Calculations on the elementary step SiCl4* + * → SiCl3* + Cl* on Mo5Si3(110) with Si termination with RPBE//rev-vdW-DF2 yield an energy of the transition state relative to the gas-phase reactant of 1.08 eV.
With rev-vdW-DF2//r2SCAN+rVV10, we obtain for the reaction O-H* + SiH2I2 → O-SiHI2* + H2 on SiOCH, modeled as methylated amorphous SiO2 with 2.8 Si-CH3 and 1.4 OH per nm² (A = 1.45 nm² per cell) (remark: r2SCAN+rVV10 missed its lab check on barriers; one patch of a glass that a learned potential made; the slab may have a lower form) an activation barrier (from the adsorbed state) of 1.51 eV and a transition-state energy (relative to the separated reactants) of 0.96 eV.
Calculations on an O atom (bonded to 4 In; 2.92 Å from the defect) at interstitial H (charge -1; as H on metal; nearest metals In at 1.9 Å, In at 2.0 Å, In at 2.9 Å, In at 3.0 Å and In at 3.2 Å) in In2O3 in the amorphous phase with r²SCAN (remark: not checked against measurements; a learned potential made the glass; usually not the lowest form at this charge; without the cell's charged background, about 0.2 eV higher per unit of positive charge; with the core hole its sign may differ) yield an initial-state O 1s binding-energy shift (relative to its element's mean in the defect-free film) of -0.47 eV and an initial-state O 1s binding-energy shift (relative to the same atom without the defect) of -0.31 eV.
With harmonic transition-state theory on RPBE//rev-vdW-DF2, we obtain for the reaction AlH3(N(CH3)3)* → AlH2(N(CH3)3)* + H* on Ir(111) precovered with 11.6 Al per nm² (1.03 nm² cell) (remark: the surface itself rearranges; an adsorbed state may be short-lived; the search may have missed a lower arrangement of the layer; no saddle, as the path falls straight to the products; may be too fast, as any rise to the separated fragments isn't counted) a log10 of the forward rate constant in s⁻¹ (200 °C) of 13.0, a log10 of the forward rate constant in s⁻¹ (300 °C) of 13.1 and a log10 of the forward rate constant in s⁻¹ (400 °C) of 13.1.